Calculated properties

When Ti2NiPd2 (Cm, #8) is calculated with EAM (force field), the average volume per atom is 15.4 Å3/atom.
We ran PET-OMAD-S (machine-learned potential) on MgScRh4 (F-43m, #216) and found that its polycrystalline longitudinal elastic wave velocity vl is 5.870 km/s, its polycrystalline shear wave velocity is 3.108 km/s and its Debye temperature (elastic) is 413.2 K.
When barium hexafluorotitanate (BaTiF6) (Cmme, #67) is calculated with DFT-r2SCAN (remark: doubtful), the directionally averaged hole effective mass (harmonic mean) is 2.392 m0.
When Li3CeBi2 (P-3m1) is calculated with mTASK, the maximum local spin moment is 1.027 μ_B.
When Hf3S4Se2 (Cm) is calculated with rVV10, the ΔHf is -1.56 eV/atom.
We ran DFT-PBEsol on YbIn2Sb2 (P-3m1) and found that its ΔHf is -0.27 eV/atom.
We ran DFT-PBEsol on Rb2CdGeS4 (I-4, #82) and found that its wavenumber of the lowest-lying optical phonon at the Brillouin zone centre (negative if imaginary) is 45.22 1/cm, its average electronic part of the relative permittivity is 4.715, its polarization-averaged long-wavelength refractive index is 2.171 and its optical anisotropy Δn (ne − no) is -0.109.
When NbC (Cmcm) is calculated with DFT (LDA), the DOS near EF (about ±0.2 eV) is 0.366 states/eV per atom and the avg. Fermi velocity vF is 5.403 10⁵ m/s.